Computed values

We ran rev-vdW-DF2 on Ta3 supported on H-capped Si(111), with a single H atom per top-layer Si atom (lowest form found, including any reaction with the surface) (remark: the same calculation in r2SCAN+rVV10 missed its lab check; it reacts with the surface, and a lower structure may well be missing) and found that its binding energy per atom relative to isolated adatoms (positive = bound) is 1.35 eV.

We ran r2SCAN+rVV10 on a 3-atom Sb cluster on bare WC(0001), ending in W (lowest form found, unreacted with the surface) (remark: this method missed its lab check) and found that its binding energy per atom relative to isolated adatoms (positive = bound) is 0.05 eV, its energy to remove one atom from the cluster as an isolated adatom is 0.23 eV and its binding energy per atom relative to free atoms (positive = bound) is 4.69 eV.

When Zn_4 on clean rutile TiO2(110) (lowest form found, unreacted with the surface) is calculated with GGA-PBEsol (remark: the same calculation in r2SCAN+rVV10 missed its lab check; depends on the slab's thickness; the flat form isn't level), the binding energy per atom relative to isolated adatoms (positive = bound) is 0.71 eV, the energy to remove one atom from the cluster as an isolated adatom is 0.69 eV, the ΔE per atom relative to bulk metal is 0.62 eV, the binding energy per atom relative to free atoms (positive = bound) is 0.96 eV and the energy required to break up into separate 2- and 2-atom clusters on the surface is 0.71 eV.

We ran rev-vdW-DF2 on a 4-atom Rh nanocluster on a single-layer 1T-PtSe2 nanosheet (lowest form found, unreacted with the surface) (remark: the same calculation in r2SCAN+rVV10 missed its lab check; rests on an intact structure that is metastable against reacting with the surface) and found that its binding energy per atom relative to isolated adatoms (positive = bound) is 0.56 eV.

When a 2-atom rhenium cluster adsorbed on the α-cristobalite SiO2(101) surface bearing 2.4 trimethylsiloxy and 2.4 OH groups per nm² (lowest form found, unreacted with the surface) is calculated with rev-vdW-DF2 (remark: the same calculation in r2SCAN+rVV10 missed its lab check; an atom lies within the surface; may include a change of the surface itself; rests on an intact structure that is metastable against reacting with the surface), the binding energy per atom relative to isolated adatoms (positive = bound) is 2.35 eV and the energy to remove one atom from the cluster as an isolated adatom is 4.69 eV.

When a 2-atom Cu cluster on θ-TaN(0001) terminated by one monolayer of NH in the next N positions (lowest form found, unreacted with the surface) is calculated with GGA-PBEsol (remark: the same calculation in r2SCAN+rVV10 missed its lab check; an idealized termination), the binding energy per atom relative to isolated adatoms (positive = bound) is 0.07 eV and the energy to remove one atom from the cluster as an isolated adatom is 0.14 eV.

We ran r2SCAN+rVV10 on a 4-atom Sb nanocluster on a single-layer 1T-SnS2 nanosheet (lowest form found, unreacted with the surface) (remark: this method missed its lab check) and found that its binding energy per atom relative to isolated adatoms (positive = bound) is 1.59 eV, its energy to remove one atom from the cluster as an isolated adatom is 2.51 eV, its binding energy per atom relative to free atoms (positive = bound) is 2.39 eV and its energy required to break up into separate 2- and 2-atom clusters on the surface is 3.42 eV.

We ran r2SCAN+rVV10 on Nb_4 cluster on monolayer MoSe2 (lowest form found, unreacted with the surface) (remark: this method missed its lab check) and found that its binding energy per atom relative to isolated adatoms (positive = bound) is 1.80 eV, its energy to remove one atom from the cluster as an isolated adatom is 2.61 eV, its ΔE per atom relative to bulk metal is 2.79 eV and its binding energy per atom relative to free atoms (positive = bound) is 3.97 eV.

When Pt_6 on hydroxylated m-HfO2(-111) (2.3 terminal and 2.3 bridging OH groups per nm²) (lowest form found, unreacted with the surface) is calculated with rev-vdW-DF2 (remark: the same calculation in r2SCAN+rVV10 missed its lab check; rests on an intact structure that is metastable against reacting with the surface), the binding energy per atom relative to isolated adatoms (positive = bound) is 0.48 eV, the energy to remove one atom from the cluster as an isolated adatom is 0.68 eV, the ΔE per atom relative to bulk metal is 1.67 eV, the energy required to break up into separate 4- and 2-atom clusters on the surface is 2.07 eV and the energy required to break up into separate 3- and 3-atom clusters on the surface is 1.63 eV.

When a 6-atom Pd cluster on bare RuAl(110) (lowest form found, unreacted with the surface) is calculated with RPBE (remark: the same calculation in r2SCAN+rVV10 missed its lab check), the binding energy per atom relative to isolated adatoms (positive = bound) is 0.09 eV, the energy to remove one atom from the cluster as an isolated adatom is 0.11 eV, the binding energy per atom relative to free atoms (positive = bound) is 3.35 eV, the energy required to break up into separate 4- and 2-atom clusters on the surface is 0.31 eV and the energy required to break up into separate 3- and 3-atom clusters on the surface is 0.37 eV.

When a 4-atom Sb cluster on the bare ZrN(100) surface (lowest form found, unreacted with the surface) is calculated with GGA-PBEsol (remark: the same calculation in r2SCAN+rVV10 missed its lab check), the binding energy per atom relative to isolated adatoms (positive = bound) is -0.08 eV, the binding energy per atom relative to free atoms (positive = bound) is 3.43 eV and the energy required to break up into separate 2- and 2-atom clusters on the surface is 1.11 eV.

We ran r2SCAN+rVV10 on 3-atom manganese cluster on an unsupported MoS2 monolayer with one out of 16 upper-layer S atoms missing (lowest form found, unreacted with the surface) (remark: this method missed its lab check; each separated part has a vacancy of its own; rests on an intact structure that is metastable against reacting with the surface; the flat form isn't level) and found that its binding energy per atom relative to isolated adatoms (positive = bound) is -1.01 eV and its energy to remove one atom from the cluster as an isolated adatom is -1.36 eV.

When a 4-atom Zn cluster on the bare GaN(10-10) surface (lowest form found, unreacted with the surface) is calculated with HSE06+D3(BJ)//r2SCAN+rVV10 (remark: the same calculation in r2SCAN+rVV10 missed its lab check), the binding energy per atom relative to isolated adatoms (positive = bound) is 0.12 eV, the binding energy per atom relative to free atoms (positive = bound) is 1.22 eV and the energy required to break up into separate 2- and 2-atom clusters on the surface is 0.68 eV.

We ran GGA-PBEsol on Nb_2 on W(110)-(2×1)-O (0.5 ML, threefold hollow sites) (lowest form found, including any reaction with the surface) (remark: the same calculation in r2SCAN+rVV10 missed its lab check; it reacts with the surface, and a lower structure may well be missing) and found that its binding energy per atom relative to isolated adatoms (positive = bound) is 0.96 eV and its ΔE per atom relative to bulk metal is 0.27 eV.

We ran r2SCAN+rVV10 on a cluster of 6 Pd atoms on pristine, unpassivated wurtzite ZnO(10-10) (lowest form found, unreacted with the surface) (remark: this method missed its lab check) and found that its binding energy per atom relative to isolated adatoms (positive = bound) is 0.94 eV, its energy to remove one atom from the cluster as an isolated adatom is 1.15 eV, its binding energy per atom relative to free atoms (positive = bound) is 3.16 eV, its energy required to break up into separate 4- and 2-atom clusters on the surface is 1.71 eV and its energy required to break up into separate 3- and 3-atom clusters on the surface is 1.65 eV.

When Zn_5/h-BN monolayer (lowest form found, unreacted with the surface) is calculated with r2SCAN+rVV10 (remark: this method missed its lab check; a larger cell may hold a lower, longer shape), the binding energy per atom relative to isolated adatoms (positive = bound) is 0.32 eV, the energy to remove one atom from the cluster as an isolated adatom is 0.32 eV, the ΔE per atom relative to bulk metal is 1.22 eV, the binding energy per atom relative to free atoms (positive = bound) is 0.46 eV and the energy required to break up into separate 3- and 2-atom clusters on the surface is 0.99 eV.